TiFe2Pd8 (space group C2/m) by r²SCAN => site-resolved magnetic moment (Ti) -0.41 μ_B, site-resolved magnetic moment (Fe) 3.45 μ_B
FeCo5 (space group C2/m) by r²SCAN => site-resolved magnetic moment (Fe) 2.89 μ_B
LiCeSb2 (space group P4/nmm) by r2SCAN+rVV10 => site-resolved magnetic moment (Ce) 0.85 μ_B
Ba2EuNbO6 (space group Fm-3m) by r²SCAN => site-resolved magnetic moment (Eu) 5.90 μ_B
ScMnRuH6 (space group F-43m) by r²SCAN => site-resolved magnetic moment (Sc) -0.16 μ_B, site-resolved magnetic moment (Mn) 3.97 μ_B
Ag3PuF8 (space group C2/m) by r2SCAN+U => site-resolved magnetic moment (Pu) 3.56 μ_B
KTl2UTe4 (space group P2/m) by r2SCAN+rVV10 => site-resolved magnetic moment (U) 2.07 μ_B
La2NbRh3As4 (space group P-4m2) by r²SCAN => site-resolved magnetic moment (Nb) 0.55 μ_B
CsFeUSe3 (space group Cmcm) by r2SCAN+rVV10 => site-resolved magnetic moment (Fe) 3.06 μ_B, site-resolved magnetic moment (U) -2.18 μ_B
Ba2RhRuO6 (space group C2/m) by r²SCAN => site-resolved magnetic moment (Rh) -0.07 μ_B
K4MnU3S12 (space group Im-3m) by r2SCAN+rVV10 => site-resolved magnetic moment (Mn) 4.25 μ_B, site-resolved magnetic moment (U) 0.20 μ_B
BaY3Ru (space group P6_3/mmc) by r²SCAN => site-resolved magnetic moment (Ba) 0.05 μ_B, site-resolved magnetic moment (Y) 0.04 μ_B, site-resolved magnetic moment (Ru) -0.04 μ_B